Calculated properties

With a calculation of masses (PBEsol's bands fitted to HSE06's, without spin-orbit coupling), we obtain for SnHfBa2O6 (Fm-3m) (carriers: electrons) a minimum vertical separation between the two lowest conduction bands near the CBM (HSE06) of 0.50 eV.
Calculations on tetragonal inverse spinel zinc germanate (carriers: electrons) with HSE06 hybrid DFT yield a minimum vertical separation between the two lowest conduction bands near the CBM (HSE06) of 2.79 eV and a minimum vertical separation between the two lowest conduction bands near the CBM (HSE06, up to 5 eV) of 2.79 eV.
Calculations on RhSbSe (P2_13) (carriers: electrons) with a calculation of masses (PBEsol's bands fitted to HSE06's, with spin-orbit coupling) yield a minimum vertical separation between the two lowest conduction bands near the CBM (HSE06) of 0.00 eV.
With a calculation of masses (PBEsol's bands fitted to HSE06's, with spin-orbit coupling only for holes), we obtain for CaCsICl2 (Cmcm) (carriers: both) a minimum vertical separation between the two lowest conduction bands near the CBM (HSE06) of 0.21 eV, an avg. mh* at the HSE06 level of 1.11 m0, a mh* in the lightest direction (HSE06) of 0.41 m0, a density of states effective mass of holes calculated with the HSE06 hybrid functional of 3.06 m0, an assured hole density-of-states effective mass (HSE06) of 3.06 m0 and a Nv*K* for holes (HSE06) of 4.6.
Calculations on Ca5Sb2O2 (P4/mmm) (carriers: both) with a calculation of masses (PBEsol's bands fitted to HSE06's, with spin-orbit coupling only for holes) yield a minimum vertical separation between the two lowest conduction bands near the CBM (HSE06) of 0.34 eV, an avg. mh* at the HSE06 level of 0.30 m0, a mh* in the lightest direction (HSE06) of 0.23 m0, a maximum effective mass of holes over all directions with the HSE06 hybrid functional of 0.87 m0, a density of states effective mass of holes calculated with the HSE06 hybrid functional of 0.33 m0 and an assured hole density-of-states effective mass (HSE06) of 0.33 m0.
With a calculation of masses (PBEsol's bands fitted to HSE06's, without spin-orbit coupling), we obtain for SnSrBaO4 (I4mm) (carriers: electrons) a minimum vertical separation between the two lowest conduction bands near the CBM (HSE06) of 1.56 eV.
With a calculation of masses (PBEsol's bands fitted to HSE06's, with spin-orbit coupling), we obtain for MgAl3Te4I (P3m1) (carriers: electrons) a minimum vertical separation between the two lowest conduction bands near the CBM (HSE06) of 0.05 eV and a minimum vertical separation between the two lowest conduction bands near the CBM (HSE06, up to 5 eV) of 0.05 eV.
With a calculation of masses (PBEsol's bands fitted to HSE06's, with spin-orbit coupling), we obtain for defect chalcopyrite zinc aluminum telluride (carriers: electrons) a minimum vertical separation between the two lowest conduction bands near the CBM (HSE06) of 0.19 eV and a minimum vertical separation between the two lowest conduction bands near the CBM (HSE06, up to 5 eV) of 0.19 eV.
With a calculation of masses (PBEsol's bands fitted to HSE06's, with spin-orbit coupling), we obtain for rubidium germanium bromide (R3m) (carriers: electrons) a minimum vertical separation between the two lowest conduction bands near the CBM (HSE06) of 0.15 eV.
Calculations on RbAu3Se2 (P-3m1) (carriers: electrons) with a calculation of masses (PBEsol's bands fitted to HSE06's, with spin-orbit coupling) yield a minimum vertical separation between the two lowest conduction bands near the CBM (HSE06) of 1.36 eV.